Calculated properties

Compound, Space group, System, Functional, Remark, Average electron effective mass [m_0]
titanium dichloride, "Fmm2, #42", "(010) biaxial strain, ε = +1%", HSE06+D3, doubtful, 1.07
Ti3Sr2BaO9, "P-3m1, #164", "(0001) biaxial strain, ε = +0.8%", DFT-PBEsol, -, 0.56
C6H8N2O2, "P21/c, #14", under an applied pressure of 8 GPa, optB86b-vdW, -, 2.09
CF2OS, "P21/c, #14", "(010) biaxial strain, ε = -1.5%", rVV10, -, 3.32